Computed values

monoclinic Cd2ZnMgTe4 (space group Cm, No. 8) was studied in rSCAN, where its me* equals 0.12 m_0.
Within r²SCAN, trigonal Al6GaInN8 (space group P3m1, No. 156) is found to have a me* of 0.43 m_0.
SrSnSSe (space group Pmm2) was studied in TASK, where its me* equals 0.33 m_0.
Within r²SCAN, BaAlGaO4 (space group P1) is found to have a me* of 0.42 m_0.
Ca3NbN3 (space group Cmcm) was studied in SCAN (remark: doubtful), where its me* equals 0.79 m_0.
Within HISS, Hg3ZnSTe3 (space group R3m) is found to have a me* of 0.06 m_0.
Within TM, rhombohedral CsRb4H5 (space group R-3m, No. 166) is found to have a me* of 0.56 m_0.
AlB4N5 (space group I-4m2) was studied in LAK, where its me* equals 0.51 m_0.
Within HSE12, monoclinic Zn2TeSe (space group Cm, No. 8) is found to have a me* of 0.19 m_0.
tetragonal Al4Ga3Sb7 (space group I-4m2, No. 119) was studied in PBEsol, where its me* equals 0.06 m_0.
Within HSE06, trigonal AlIn5P3As3 (space group P3m1, No. 156) is found to have a me* of 0.07 m_0.
Within PBEsol+D3, tetragonal GaCd2LiS4 (space group I-42m, No. 121) is found to have a me* of 0.20 m_0.